When rhombohedral GaZnAuSr [R3m] is calculated with WC, the mean atomic volume is 23.0 A^3/atom. We ran HSE03 on Mo4Pd [Fmmm] and found that its mean atomic volume is 15.2 A^3/atom. We ran PET-MAD-S 1.6 (machine-learned potential) on rhombohedral W$_{2}$NbB$_{6}$ [R$\bar{3}$m] and found that its mean atomic volume is 8.9 A^3/atom. We ran rMS-RPBEl on cubic ordered Sc$_{0.75}$Al$_{0.25}$N [Pm$\bar{3}$m] and found that its mean atomic volume is 11.0 A^3/atom. We ran r2SCAN+rVV10 on SrCaGe2Se4 [P2/m] (-1.2% biaxial strain in the (001) plane) and found that its mean atomic volume is 25.0 A^3/atom. We ran DFT-r2SCAN on AuAgO2 [Pmna] and found that its mean atomic volume is 14.7 A^3/atom. When Nb5Hf [C2/m] is calculated with DFT-HSE06, the mean atomic volume is 18.6 A^3/atom. When tetragonal HgTl$_{2}$SiSe$_{4}$ [I$\bar{4}$2m] is calculated with DFT-PBEsol, the mean atomic volume is 31.1 A^3/atom. When YAlN2 [C2/m] is calculated with DFT-r2SCAN, the mean atomic volume is 14.0 A^3/atom. When Sc3InN4 [Cmmm] is calculated with DFT-r2SCAN, the mean atomic volume is 11.7 A^3/atom. We ran PET-MAD-S 1.6 (machine-learned potential) on Na4PdPtH4 [Cmmm] and found that its mean atomic volume is 14.0 A^3/atom. When monoclinic ZnCd$_{5}$SeS$_{3}$Te$_{2}$ [Cm] is calculated with rev-vdW-DF2, the mean atomic volume is 28.8 A^3/atom.